r²SCAN predicts that ScMn6Sn4Ge2 (P6/mmm) has a formation energy from the elements of -0.2 eV/atom.

r²SCAN gives the Y-Nb-Pd-Bi compound Y8NbPd7Bi8 (F-43m) a formation energy from the elements of -0.9 eV/atom.

r²SCAN predicts that the Li-Ni-Ga compound LiNi6Ga6 (Immm) has a formation energy from the elements of -0.4 eV/atom.

r²SCAN gives the Zr-Cu compound Zr63Cu (Im-3m) a formation energy from the elements of 0.1 eV/atom.

r²SCAN predicts that Ga2 O7 Si2 (P21/c) has a formation energy from the elements of -2.6 eV/atom.

DFT-LDA predicts that hafnium niobium carbide (HfNb3C4) (Pm-3m) has a formation energy from the elements of -0.7 eV/atom.

r²SCAN gives Zr3Zn (I4/mmm) a formation energy from the elements of -0.1 eV/atom.

r²SCAN predicts that Ag1 Cu1 Si1 Te4 Zn1 (I-4) has a formation energy from the elements of -0.2 eV/atom.